First-principles data

ordered Ge0.5Sn0.5PbC (P3m1) by LAK -> density of states within about 0.2 eV of the Fermi energy 0.369 states/eV per atom